{"compound": "Mo1 S2 Te2 W1", "system": "2D form, strained +3% along both in-plane axes", "method": "HSE06@PBE", "E_vac − E_VBM [eV]": 5.25}
{"compound": "Al1 O3 Sc1", "space_group": "Imma", "method": "PBEsol", "mass per unit volume [g/cm3]": 4.198, "average distance from each atom to its closest neighbor [Å]": 1.915, "unit-cell edge length a [Å]": 5.122, "b lattice parameter [Å]": 7.407, "lattice constant c [Å]": 5.002, "d_min(Al–any atom) [Å]": 1.864, "experimental value": "Al1 O3 Sc1 (perovskite, Pnma): density = 4.28 g/cm³"}
{"compound": "Br1 Cl1 In1 K1", "space_group": "P4mm", "system": "keeping the TlInClBr lattice", "method": "GW (G₀W₀@PBE)", "calculated smallest direct gap [eV]": 4.275}
{"compound": "Ga1 In1 Lu2 O6", "space_group": "P6̄m2", "method": "PBEsol", "conduction-band effective mass [m₀]": 0.34}
{"compound": "Ca2 Se1 Te1", "space_group": "P4mm", "system": "P4mm ordering, 50% unlike pairs", "method": "PBEsol", "ΔE relative to the P4/nmm configuration [meV atom⁻¹]": 8.772}
{"compound": "Al3 La1 Pd2", "space_group": "P6/mmm", "method": "PBE", "D(E) averaged from about 0.2 eV below to about 0.2 eV above EF [states/eV per atom]": 0.465}
{"compound": "As1 B4 N3", "space_group": "Pmm2", "system": "keeping the B₄N₃P lattice", "method": "PBE+D3(BJ)", "D(E) averaged from about 0.2 eV below to about 0.2 eV above EF [states/eV per atom]": 0.057}
{"compound": "Ba1 Ca1 O6 Zr2", "space_group": "P4/mmm", "system": "P4/mmm configuration 2 prior to optimization", "method": "PBE", "V/N [Å3/atom]": 14.8}
{"compound": "Ge5 Si3", "space_group": "P4̄3m", "system": "+1% (001) biaxial strain, out-of-plane dimension fixed", "method": "GFN1-xTB (tight binding)", "strain-induced change in total energy [meV atom⁻¹]": 2.482, "average in-plane stress (σxx + σyy)/2 (tensile > 0) [GPa]": 1.617}
{"compound": "Al2 Ga1 In1 N6 Sc2", "space_group": "C2", "method": "PBEsol", "conduction-band effective mass [m₀]": 0.70}
{"compound": "Co1 Ga16 Mn2 Nd4", "space_group": "P4/mmm", "method": "PBE", "V/N [Å3/atom]": 19.0}
{"compound": "As1 In3 N1 P1", "space_group": "P3m1", "method": "MACE-MPA-0 (machine-learned potential)", "heat of formation [eV atom⁻¹]": 0.01}